Simulation summary

a free-standing (110) film of 3 cation layers cut from polar orthorhombic (Pmn21) HfO2, indexed on a 3.4 × 5.1 × 3.8 Å cell, bare; r²SCAN+rVV10 (remark: this method missed its lab check); Δd_1,2/d$_{bulk}$ (cation layers counted from the surface, average of both surfaces) -1.1 %
free-standing α-Al$_2$O$_3$ in the corundum structure (R$\bar{3}$c, (10$\bar{1}$0) slab, thickness = 8 cation layers), indices in the a, b, c = 4.8, 4.8, 13.0 Å setting, adsorbate-free; r²SCAN+rVV10 (remark: this method missed its lab check); Δd_1,2/d$_{bulk}$ (cation layers counted from the surface, average of both surfaces) -0.1 %; Δd_2,3/d$_{bulk}$ (cation layers counted from the surface, average of both surfaces) 7.7 %; Δd_3,4/d$_{bulk}$ (cation layers counted from the surface, average of both surfaces) -4.5 %; Δd_4,5/d$_{bulk}$ (cation layers counted from the surface, average of both surfaces) 5.0 %
a free-standing (011) film of 6 cation layers cut from monoclinic (P21/c) ZrO2, bare; r²SCAN+rVV10 (remark: this method missed its lab check); Δd_1,2/d$_{bulk}$ (cation layers counted from the surface, average of both surfaces) -17.9 %; Δd_2,3/d$_{bulk}$ (cation layers counted from the surface, average of both surfaces) 6.9 %; Δd_3,4/d$_{bulk}$ (cation layers counted from the surface, average of both surfaces) -5.9 %
unsupported 5-cation-layer Hf$_{0.5}$Zr$_{0.5}$O$_2$ ($\bar{1}$11) slab cleaved from the monoclinic P21/c phase, Hf/Zr alternating plane by plane, coverage of 1 added O (as peroxide) per 44 Å² on each face; r²SCAN+rVV10 (remark: not checked against measurements); percent change in the distance between cation planes 1 and 2 with respect to the bulk (counting from the side with the higher vacuum level) 0.8 %; percent change in the distance between cation planes 2 and 3 with respect to the bulk (counting from the side with the higher vacuum level) 0.1 %; percent change in the distance between cation planes 3 and 4 with respect to the bulk (counting from the side with the higher vacuum level) 0.1 %; percent change in the distance between cation planes 4 and 5 with respect to the bulk (counting from the side with the higher vacuum level) 0.7 %
free-standing wurtzite (P6_3mc) ZnO(0001) slab with 4 cation layers, 2×2 cell, with 1 × (O²⁻ added on the positive face and O²⁻ taken off on the negative face) per 36 Å² cell; r²SCAN+rVV10 (remark: not checked against measurements); Δd_1,2/d$_{bulk}$ (cation layers counted from the positive-polarization face) 0.2 %; Δd_2,3/d$_{bulk}$ (cation layers counted from the positive-polarization face) 0.0 %; Δd_3,4/d$_{bulk}$ (cation layers counted from the positive-polarization face) 0.3 %
freestanding MgO thin film with (110) surfaces and 10 cation layers derived from the Fm-3m rocksalt structure, double-sided adsorption, 2 HCl per side per (2×2) cell of 50 Å²; r²SCAN+rVV10 (remark: not checked against measurements); Δd_1,2/d$_{bulk}$ (cation layers counted from the surface, average of both surfaces) -2.8 %; Δd_2,3/d$_{bulk}$ (cation layers counted from the surface, average of both surfaces) 0.8 %; Δd_3,4/d$_{bulk}$ (cation layers counted from the surface, average of both surfaces) 0.1 %; Δd_4,5/d$_{bulk}$ (cation layers counted from the surface, average of both surfaces) -0.1 %; Δd_5,6/d$_{bulk}$ (cation layers counted from the surface, average of both surfaces) 0.2 %
(001)-oriented freestanding β-Ga$_2$O$_3$ (C2/m) film 6 cation layers thick, indexed using lattice constants 12.2 × 3.0 × 5.8 Å, uncoated, variable-cell relaxation in plane, as-cut area basis; r²SCAN+rVV10 (remark: this method missed its lab check); Δd_1,2/d$_{bulk}$ (cation layers counted from the surface, average of both surfaces) 2.9 %; Δd_2,3/d$_{bulk}$ (cation layers counted from the surface, average of both surfaces) 2.0 %; Δd_3,4/d$_{bulk}$ (cation layers counted from the surface, average of both surfaces) 1.0 %
free-standing wurtzite (P6_3mc) AlN(11$\bar{2}$0) slab with 10 cation layers, 3 H$_2$O(ads) per side per cell, cell area 27 Å²; r²SCAN+rVV10 (remark: not checked against measurements); Δd_1,2/d$_{bulk}$ (cation layers counted from the surface, average of both surfaces) 52.8 %; Δd_2,3/d$_{bulk}$ (cation layers counted from the surface, average of both surfaces) 2.1 %; Δd_3,4/d$_{bulk}$ (cation layers counted from the surface, average of both surfaces) -1.1 %; Δd_4,5/d$_{bulk}$ (cation layers counted from the surface, average of both surfaces) 0.4 %; Δd_5,6/d$_{bulk}$ (cation layers counted from the surface, average of both surfaces) -0.4 %
freestanding anatase (I41/amd) TiO$_2$ (112) slab with 3 cation layers, before adsorption; r²SCAN+rVV10 (remark: this method missed its lab check); Δd_1,2/d$_{bulk}$ (cation layers counted from the surface, average of both surfaces) -2.8 %